First-principles data

When hexagonal CaMg₂Te₃ in #194 (carriers: holes) is calculated with HSE06 with spin-orbit coupling where it matters, at 300 K, the HSE06 hole DOS mass is 0.53 m₀.